Simulation summary

Compound  Symmetry  Method  Remark  Result
tetragonal LaRhGe3  No. 107  DFT-PBEsol  -  ρ × λ parallel to the c axis 18.73 10⁻¹⁶ Ω m²
monoclinic As4P3Cl3  No. 7  PBE+D3  doubtful: it includes the strain energy of another functional's geometry  E_form -0.13 eV/atom
In2GeSiO7  Cm  DFT-PBEsol  -  effective mass of electrons 0.29 m₀
orthorhombic VNb2TaSe8  No. 65  DFT-PBE  -  E_form -0.62 eV/atom